Computed values

rev-vdW-DF2 gives Ru(CH3)Cl(CO)3* dissociation to RuCl(CO)3* + CH3* on RuAl(100)-Al (remark: this method missed its lab check; no saddle, as the path falls straight to the products) an energy barrier of the proposed pathway from the adsorbed reactant of 0.28 eV. transition-state theory on PBEsol with r²SCAN+rVV10's prefactor gives a H adatom on Cu(100) (remark: the same calculation in r2SCAN+rVV10 missed its lab check on barriers; only a scale, as the barrier is under 3 kT) a site-to-site jump frequency per path along the easiest direction at 400 °C of 1.9e+11 s⁻¹.